Q: What does DFT (r2SCAN) give for delafossite LaCuO2?
A: The calculated density is 5.38 g/cm^3, the decomposition energy ΔE_d (compound minus competing phases) is 19 meV/atom and the cohesive energy per atom is 5.87 eV per atom.